Computed values

Ra2YPaO6 [#87] by r²SCAN => density 8.33 g/cc, energy relative to competing phases -101 meV per atom, cohesive energy (E_coh) 6.63 eV/atom
HfOSe [P4/nmm] by vdW-DF-cx => density 10.45 g/cc, energy relative to competing phases 19 meV per atom
LiSr2IrO6 [#87] by r²SCAN => density 6.47 g/cc, cohesive energy (E_coh) 4.95 eV/atom, electronic density of states at the Fermi level N(E_F) 0.39 per eV per atom
Mg2In2S5 [#164] by r2SCAN+rVV10 => density 3.64 g/cc, energy relative to competing phases 41 meV per atom, cohesive energy (E_coh) 3.86 eV/atom
FeRhSb [#216] by r²SCAN => density 8.44 g/cc, energy relative to competing phases 123 meV per atom, cohesive energy (E_coh) 4.45 eV/atom, electronic density of states at the Fermi level N(E_F) 0.39 per eV per atom
Ho3Mg3PdIn2H [#38] by r²SCAN => density 7.03 g/cc, electronic density of states at the Fermi level N(E_F) 0.399 per eV per atom
Si3I3Cl5 [P1] by rev-vdW-DF2 => density 2.83 g/cc, energy relative to competing phases 190 meV per atom
LiMnF3 [#146] by r²SCAN => density 3.52 g/cc, energy relative to competing phases 40 meV per atom, cohesive energy (E_coh) 4.45 eV/atom
CaMgN2 [P63/mmc] by r²SCAN => density 3.15 g/cc, energy relative to competing phases 230 meV per atom, cohesive energy (E_coh) 3.96 eV/atom
AlPS4 [I-4] by r2SCAN+rVV10 => density 2.33 g/cc, energy relative to competing phases -15 meV per atom, cohesive energy (E_coh) 3.95 eV/atom
PdS2 [#9] by r2SCAN+rVV10 => density 4.83 g/cc, cohesive energy (E_coh) 3.86 eV/atom [measured: PdS2 (orthorhombic, Pbca): density 4.71 g/cm³]
NbRh2Zn [#225] by r²SCAN => density 10.31 g/cc, energy relative to competing phases 54 meV per atom, cohesive energy (E_coh) 5.22 eV/atom, electronic density of states at the Fermi level N(E_F) 0.72 per eV per atom